We ran r2SCAN meta-GGA on tetragonal Zr2CP in P4/mmm, tetragonal and found that its volume is 15.9 Å³/atom.
We ran DFT (PBEsol) on cubic RbGaH4 in F-43m, cubic and found that its volume is 16.9 Å³/atom.
We ran DFT (PBEsol) on Pb6S2Te3Se in Cm and found that its computed band gap is 0.41 eV.
We ran WC on cubic ruthenium ditelluride (under 2 GPa) (remark: doubtful: the gap is so narrow that the bands may be crossed or inverted) and found that its computed smallest direct gap is 0.287 eV.